WC gives the (0 1 0) surface of lanthanum yttrium oxide (space group P21/m) (5.6 Å film) an electron affinity of 0.6 eV. DFT-PBEsol predicts that the (0 1 0) surface of SrSiN2 (space group P21/c) (7.3 Å film) has an electron affinity of 1.7 eV. DFT-r2SCAN predicts that the (11-20) surface of In2S3 (space group R-3) (6.5 Å film) has an electron affinity of 4.4 eV. DFT-PBE gives the (0 1 0) surface of BaSnS2 (space group P21/c) (12.0 Å film) an electron affinity of 1.9 eV.